First-principles data

| formula | symmetry | case | method | remark | result |
|---|---|---|---|---|---|
| SrTiO3 | Amm2 | -0.8% uniaxial strain along [100] | rigid-ion Morse (force field) | doubtful | ΔE vs. the undeformed cell 0.415 meV/atom; longitudinal stress in uniaxial tension (+) or compression (−) -1.434 GPa |
| SrMnO3 | C2221 | -1.5% biaxial strain in the (001) plane | SevenNet-l3i5+D3(BJ) (machine-learned potential) | not the ground state | ΔE vs. the undeformed cell 4.237 meV/atom; average in-plane stress (tensile positive) -3.865 GPa |
| BaAlSiH | P3m1 | -2.4% biaxial strain in the (0001) plane | SCAN | - | ΔE vs. the undeformed cell 12.20 meV/atom; average in-plane stress (tensile positive) -3.928 GPa |
| ordered Ta₀.₂₅Nb₀.₇₅C | P-6m2 | +2.4% biaxial strain in the (0001) plane | PBE | doubtful | ΔE vs. the undeformed cell 23.53 meV/atom |
| CuPt-ordered In2AsSb | R3m | +1.5% biaxial strain in the (10-10) plane, other dimensions held | PBEsol | - | ΔE vs. the undeformed cell 4.748 meV/atom; average in-plane stress (tensile positive) 1.584 GPa |
| ordered Sn₀.₅GeSi₁.₅N₄ | C2 | -1% biaxial strain in the (001) plane | PBEsol | - | ΔE vs. the undeformed cell 3.053 meV/atom; average in-plane stress (tensile positive) -4.335 GPa |
| GaInNAs | Pm | +1% biaxial strain in the (001) plane, other dimensions held | MACE-MPA-0 (machine-learned potential) | - | ΔE vs. the undeformed cell 1.951 meV/atom; average in-plane stress (tensile positive) 1.576 GPa |
| Ta₂O₅ | Cmmm | -1% biaxial strain in the (001) plane | PET-OMat-S+D3(BJ) (machine-learned potential) | - | ΔE vs. the undeformed cell 5.168 meV/atom; average in-plane stress (tensile positive) -6.095 GPa |